When O on P's site next to a vacancy of Ga in zinc-blende GaP (F-43m) (charge -1, spin 1/2, about C1 symmetry, nucleus: P with 4 Ga at 2.36 to 2.41 Å, 3.97 Å from the atom with the most spin) is calculated with r2SCAN on HSE06 geometries (remark: the isotropic part lacks core polarization), the A_iso(³¹P) is 44.9 MHz and the dipolar ³¹P hyperfine coupling T (A∥ = A_iso + 2T) is 16.0 MHz.